DFT results

Crystal, Space group, System, Theory, Remark, log10 of the vacancy-to-host-atom ratio at which half of the argon is trapped at 100 °C, log10 of the vacancy-to-host-atom ratio at which half of the argon is trapped at 400 °C, log10 of the vacancy-to-host-atom ratio at which half of the argon is trapped at 800 °C
hafnium mononitride (HfN), "Fm-3m, No. 225", Ar bound to the Hf vacancy, r2SCAN+rVV10 on rescaled r2SCAN geometries, "not checked against measurements; the small cell strains the interstitial, raising its energy", -110.4, -61.0, -38.1